rhombohedral Ti3InS6 (titanium indium sulfide) (space group R-3), nickel-on-indium substitution, 1 in 4 / r2SCAN / lattice constant a 5.963 Å / lattice constant c 19.54 Å / mean distance from the doped site to its 6 nearest neighbours 2.450 Å / change in volume per atom -13.75 %
triclinic ZnVO3 (zinc vanadium oxide) (space group P-1), (001) face, 5.0 Å film / MS1 / electron affinity 4.08 eV